Simulation summary

alarsite (aluminum orthoarsenate), p-type conduction | HSE06 + spin-orbit coupling (remark: The holes are so heavy that they may hop rather than move in bands, which the calculation assumes) | maximum power factor per unit relaxation time (PF/τ) at 900 K 16 ×10¹⁰ W/(m K² s)
AlSe (aluminium monoselenide) (space group P63/mmc), p-type conduction | r2SCAN + spin-orbit coupling | maximum power factor per unit relaxation time (PF/τ) at 600 K 21 ×10¹⁰ W/(m K² s) | maximum power factor per unit relaxation time (PF/τ) at 900 K 33 ×10¹⁰ W/(m K² s)
In4Ba5Te4S7 (space group Imm2), p-type conduction | r2SCAN + spin-orbit coupling | maximum power factor per unit relaxation time (PF/τ) at room temperature 3.1 ×10¹⁰ W/(m K² s) | maximum power factor per unit relaxation time (PF/τ) at 600 K 5.6 ×10¹⁰ W/(m K² s) | maximum power factor per unit relaxation time (PF/τ) at 900 K 7.7 ×10¹⁰ W/(m K² s)
Sn4CaSe5 (space group Immm), n-type carriers | r2SCAN + spin-orbit coupling (remark: The undoped crystal's own electrons and holes change the coefficient by 10 μV/K or more up to 10¹⁸ per cm³ at 300 K, up to 10¹⁹ at 600 K and up to 10²⁰ at 900 K, and the second set's often at heavier doping and lower temperature too. Those values, of which some even have their sign reversed, hang on the gap, and on giving electrons and holes the same relaxation time. r2SCAN usually makes a gap too narrow. HSE06 gives these bands a gap of 0.23 eV) | maximum power factor per unit relaxation time (PF/τ) at 600 K 26 ×10¹⁰ W/(m K² s) | maximum power factor per unit relaxation time (PF/τ) at 900 K 51 ×10¹⁰ W/(m K² s)
Cs2Pb(NO3)2Cl2 (space group I41/amd), electrons | HSE06 + spin-orbit coupling | maximum power factor per unit relaxation time (PF/τ) at room temperature 6.6 ×10¹⁰ W/(m K² s) | maximum power factor per unit relaxation time (PF/τ) at 600 K 12 ×10¹⁰ W/(m K² s) | maximum power factor per unit relaxation time (PF/τ) at 900 K 17 ×10¹⁰ W/(m K² s)
P-aurous bromide, n-type carriers | r2SCAN + spin-orbit coupling | maximum power factor per unit relaxation time (PF/τ) at 900 K 69 ×10¹⁰ W/(m K² s)
Ti2Pt2InSb (space group I-42d), holes | HSE06 + spin-orbit coupling | maximum power factor per unit relaxation time (PF/τ) at room temperature 13 ×10¹⁰ W/(m K² s) | maximum power factor per unit relaxation time (PF/τ) at 600 K 27 ×10¹⁰ W/(m K² s) | maximum power factor per unit relaxation time (PF/τ) at 900 K 32 ×10¹⁰ W/(m K² s)
InBi3Te6 (space group R3m), n-type carriers | r2SCAN + spin-orbit coupling (remark: The undoped crystal's own electrons and holes change the coefficient by 10 μV/K or more up to 10¹⁹ per cm³ at 300 K, up to 10¹⁹ at 600 K and up to 10²⁰ at 900 K, and the second set's often at heavier doping and lower temperature too. Those values hang on the gap, and on giving electrons and holes the same relaxation time. r2SCAN usually makes a gap too narrow. HSE06 gives these bands a gap of 0.03 eV) | peak τ-scaled power factor σS²/τ at 600 K under the constraint abs(S) ≥ 100 μV K⁻¹ 17 ×10¹⁰ W/(m K² s)
clausthalite (lead monoselenide), n-type carriers | r2SCAN + spin-orbit coupling (remark: The undoped crystal's own electrons and holes change the coefficient by 10 μV/K or more up to 10¹⁸ per cm³ at 300 K, up to 10¹⁹ at 600 K and up to 10¹⁹ at 900 K, and the second set's often at heavier doping and lower temperature too. Those values hang on the gap, and on giving electrons and holes the same relaxation time. r2SCAN usually makes a gap too narrow. HSE06 gives these bands a gap of 0.14 eV) | maximum power factor per unit relaxation time (PF/τ) at 900 K 50 ×10¹⁰ W/(m K² s)
AlCuSeS (space group I212121), p-type conduction | HSE06 + spin-orbit coupling | maximum power factor per unit relaxation time (PF/τ) at room temperature 21 ×10¹⁰ W/(m K² s) | maximum power factor per unit relaxation time (PF/τ) at 600 K 53 ×10¹⁰ W/(m K² s) | maximum power factor per unit relaxation time (PF/τ) at 900 K 71 ×10¹⁰ W/(m K² s)
Sn5TeS4 (space group C2/m), electrons | r2SCAN + spin-orbit coupling (remark: The undoped crystal's own electrons and holes change the coefficient by 10 μV/K or more up to 10¹⁹ per cm³ at 300 K, up to 10²⁰ at 600 K and up to 10²⁰ at 900 K, and the second set's often at heavier doping and lower temperature too. Those values, of which some even have their sign reversed, hang on the gap, and on giving electrons and holes the same relaxation time. r2SCAN can close a real gap. HSE06 gives these bands no gap) | maximum power factor per unit relaxation time (PF/τ) at 600 K 42 ×10¹⁰ W/(m K² s) | maximum power factor per unit relaxation time (PF/τ) at 900 K 71 ×10¹⁰ W/(m K² s)
Ge2As2Te5 (space group P-3m1), n-type carriers | HSE06 + spin-orbit coupling | maximum power factor per unit relaxation time (PF/τ) at room temperature 36 ×10¹⁰ W/(m K² s) | maximum power factor per unit relaxation time (PF/τ) at 600 K 110 ×10¹⁰ W/(m K² s) | maximum power factor per unit relaxation time (PF/τ) at 900 K 180 ×10¹⁰ W/(m K² s)
Zn5SeS4 (space group P3m1), p-type conduction | r2SCAN + spin-orbit coupling | maximum power factor per unit relaxation time (PF/τ) at room temperature 2.3 ×10¹⁰ W/(m K² s) | maximum power factor per unit relaxation time (PF/τ) at 600 K 7.8 ×10¹⁰ W/(m K² s) | maximum power factor per unit relaxation time (PF/τ) at 900 K 14 ×10¹⁰ W/(m K² s)
AgC2N3 (silver(I) dicyanamide) (space group P3121), n-type carriers | r2SCAN + spin-orbit coupling | maximum power factor per unit relaxation time (PF/τ) at room temperature 8.0 ×10¹⁰ W/(m K² s) | maximum power factor per unit relaxation time (PF/τ) at 600 K 15 ×10¹⁰ W/(m K² s) | maximum power factor per unit relaxation time (PF/τ) at 900 K 22 ×10¹⁰ W/(m K² s)
LuNbO4 (space group C2/m), holes | HSE06 + spin-orbit coupling (remark: The holes are so heavy that they may hop rather than move in bands, which the calculation assumes) | maximum power factor per unit relaxation time (PF/τ) at room temperature 16 ×10¹⁰ W/(m K² s) | maximum power factor per unit relaxation time (PF/τ) at 600 K 24 ×10¹⁰ W/(m K² s) | maximum power factor per unit relaxation time (PF/τ) at 900 K 28 ×10¹⁰ W/(m K² s)
C2H8NNaO6P2 (space group P-1), p-type conduction | HSE06 + spin-orbit coupling | maximum power factor per unit relaxation time (PF/τ) at 900 K 15 ×10¹⁰ W/(m K² s)
CaBaSi (space group Pnma), n-type carriers | HSE06 + spin-orbit coupling | peak τ-scaled power factor σS²/τ at room temperature under the constraint abs(S) ≥ 100 μV K⁻¹ 2.7 ×10¹⁰ W/(m K² s) | peak τ-scaled power factor σS²/τ at 900 K under the constraint abs(S) ≥ 100 μV K⁻¹ 18 ×10¹⁰ W/(m K² s)
Bi4Te3S3 (space group R3m), p-type conduction | r2SCAN + spin-orbit coupling (remark: The undoped crystal's own electrons and holes change the coefficient by 10 μV/K or more up to 10¹⁹ per cm³ at 300 K, up to 10²⁰ at 600 K and up to 10²⁰ at 900 K, and the second set's often at heavier doping and lower temperature too. Those values, of which some even have their sign reversed, hang on the gap, and on giving electrons and holes the same relaxation time. r2SCAN usually makes a gap too narrow. HSE06 gives these bands a gap of 0.03 eV) | maximum power factor per unit relaxation time (PF/τ) at room temperature 3.9 ×10¹⁰ W/(m K² s) | maximum power factor per unit relaxation time (PF/τ) at 600 K 9.6 ×10¹⁰ W/(m K² s) | maximum power factor per unit relaxation time (PF/τ) at 900 K 19 ×10¹⁰ W/(m K² s)
monoclinic yttrium oxytungstate, n-type carriers | HSE06 + spin-orbit coupling (remark: The electrons are so heavy that they may hop rather than move in bands, which the calculation assumes) | maximum power factor per unit relaxation time (PF/τ) at 900 K 10 ×10¹⁰ W/(m K² s)
C6H10N3O6PZn (space group P-1), electrons | r2SCAN + spin-orbit coupling (remark: The electrons are so heavy that they may hop rather than move in bands, which the calculation assumes) | maximum power factor per unit relaxation time (PF/τ) at room temperature 4.1 ×10¹⁰ W/(m K² s) | maximum power factor per unit relaxation time (PF/τ) at 600 K 4.1 ×10¹⁰ W/(m K² s) | maximum power factor per unit relaxation time (PF/τ) at 900 K 4.0 ×10¹⁰ W/(m K² s)
PbTi2O6 (space group C2/m), holes | HSE06 + spin-orbit coupling | maximum power factor per unit relaxation time (PF/τ) at room temperature 22 ×10¹⁰ W/(m K² s) | maximum power factor per unit relaxation time (PF/τ) at 600 K 46 ×10¹⁰ W/(m K² s) | maximum power factor per unit relaxation time (PF/τ) at 900 K 62 ×10¹⁰ W/(m K² s)
Bi4GeSe7 (space group P-3m1), electrons | HSE06 + spin-orbit coupling | peak τ-scaled power factor σS²/τ at 900 K under the constraint abs(S) ≥ 100 μV K⁻¹ 8.9 ×10¹⁰ W/(m K² s)
Ba2AlTe4 (space group P21/m), holes | HSE06 + spin-orbit coupling | maximum power factor per unit relaxation time (PF/τ) at 900 K 0.18 ×10¹⁰ W/(m K² s)
GaCaBaF7 (space group P2/c), n-type carriers | HSE06 + spin-orbit coupling | maximum power factor per unit relaxation time (PF/τ) at room temperature 3.1 ×10¹⁰ W/(m K² s) | maximum power factor per unit relaxation time (PF/τ) at 600 K 8.4 ×10¹⁰ W/(m K² s) | maximum power factor per unit relaxation time (PF/τ) at 900 K 15 ×10¹⁰ W/(m K² s)